Computed values

Q: What does HSE06 give for a neutral As vacancy (site 5 of 5) in In4Ga2PAs5 [Pmm2] (24-atom cell, from the pure elements) (remark: doubtful: it includes the strain energy of another functional's geometry)?
A: The formation enthalpy is 2.83 eV.

Q: What does LDA give for scandium monosulfide (ScS) [P63/mmc, hexagonal]?
A: The density of electronic states g(E) within roughly 0.4 eV on either side of the Fermi level is 0.609 states/eV per atom.

Q: What does optB88-vdW give for a (001)-oriented surface of Nb6Mo5Al [Immm, orthorhombic] (20.3 Å thick)?
A: The work function Φ is 5.11 eV.

Q: What does vdW-DF give for Sc3Ga [P63/mmc, hexagonal] (remark: doubtful: it includes the strain energy of another functional's geometry)?
A: The E_form is -0.30 eV per atom.

Q: What does r2SCAN+D3(BJ) give for Ta4SbS7 [P-3m1, trigonal] (dopants far apart)?
A: The density of electronic states g(E) within roughly 0.4 eV on either side of the Fermi level is 0.615 states/eV per atom and the energy change ΔE on forming the pair from isolated defects is 0.160 eV.

Task: estimate the TM result for a (110)-oriented surface of Heusler HfNi2Al [Fm-3m, cubic] (6.4 Å thick) (remark: doubtful: it includes the strain energy of another functional's geometry).
Answer: specific surface energy 2.22 J m⁻²

Task: estimate the PBEsol result for TaNbGa [Fmm2, orthorhombic].
Answer: volume 16.7 Å³/atom

Task: estimate the LDA result for a neutral gallium vacancy (site 2 of 3) in Y2MnNi3Ga4 [P-4m2, tetragonal] (supercell of 30 atoms) (remark: doubtful).
Answer: total magnetization of the cell 9.79 μB

Task: estimate the PBEsol+DMFT result for MnFe2Ni4Ga [Amm2, orthorhombic].
Answer: largest local d moment surviving at long times in the paramagnet 3.217 μB and maximum short-time (τ = 0) d-shell moment 3.463 μB

Q: What does SevenNet-0 (machine-learned potential) give for strontium on the zirconium site in Co2ZrSi2 [I4/mmm, tetragonal] (1 out of 5)?
A: The energy of substitution is 2.00 eV.

Task: estimate the PBEsol result for a (11-20)-oriented surface of ordered Ba0.5Ca0.5PtGa [P-3m1, trigonal] (6.6 Å thick).
Answer: work function Φ 3.19 eV

Task: estimate the WC result for a (010)-oriented surface of Ca5LaN4 [C2/m, monoclinic] (3.6 Å thick) (remark: doubtful: it includes the strain energy of another functional's geometry).
Answer: specific surface energy 1.01 J m⁻²

Task: estimate the HSE12 result for the (010) surface of NaC [Immm] (16.2 Å film).
Answer: computed energy gap 4.81 eV

Task: estimate the PET-OMAD-S (machine-learned potential) result for a neutral indium-on-palladium antisite defect in ordered ZrPdAgIn0.5Al0.5 [P-4m2, tetragonal] (vs. pure elements, 32 atoms/cell).
Answer: formation enthalpy 1.66 eV

Task: estimate the MVS result for a thin film exposing the (001) face of Mg2Pd4Sn3 (thickness ≈ 9 Å, indexed as {0001} in the underlying hexagonal cell).
Answer: work function Φ 4.82 eV

Q: What does PBEsol+U+SOC give for MnCdAl4O8 [F-43m]?
A: The net magnetic moment μ is 0.36 μ_B/atom.

Task: estimate the vdW-DF2 result for a (100)-oriented surface of Ti7Rh [Immm, orthorhombic] (7.7 Å thick) (remark: doubtful: it includes the strain energy of another functional's geometry).
Answer: specific surface energy 1.80 J m⁻²

Q: What does r2SCAN give for a (11-20)-oriented surface of Ni5Cu [P-6m2, hexagonal] (7.4 Å thick)?
A: The density of electronic states g(E) within roughly 0.2 eV on either side of the Fermi level is 1.039 states/eV per atom, the spin polarization near the Fermi level is -69.33 % and the maximum site-projected spin moment is 0.936 μB.

Task: estimate the PET-MAD-S 1.6 (machine-learned potential) result for V2Ru2Ga [Cmcm].
Answer: E_form -0.40 eV per atom

Task: estimate the r2SCAN+D3(BJ) result for a neutral Te vacancy (next to 1 Mg and 3 Zn) in MgZnTe2 [Pnma] (32-atom cell, from the pure elements) (remark: doubtful: it includes the strain energy of another functional's geometry).
Answer: formation enthalpy 3.13 eV

Task: estimate the r2SCAN result for a neutral potassium vacancy (next to 4 Bi, 1 K, 3 Na and 3 Rb) in ordered Rb0.5K1.5NaBi [P3m1, trigonal] (vs. pure elements, 32 atoms/cell).
Answer: formation enthalpy 1.23 eV

Task: estimate the HSE06 result for the (100) surface of Ni5Zn2As [I4/mmm] (5.4 Å film).
Answer: work function Φ 4.62 eV

Q: What does r2SCAN+SOC give for a neutral calcium vacancy (site 2 of 2) in CaSb [P-62m, hexagonal] (36-atom supercell, Sb-rich conditions) (remark: doubtful: it includes the strain energy of another functional's geometry)?
A: The formation enthalpy is 1.57 eV.

Task: estimate the HSE12s result for Mg2ScCu [C2/m, monoclinic].
Answer: density of electronic states g(E) within roughly 0.4 eV on either side of the Fermi level 0.561 states/eV per atom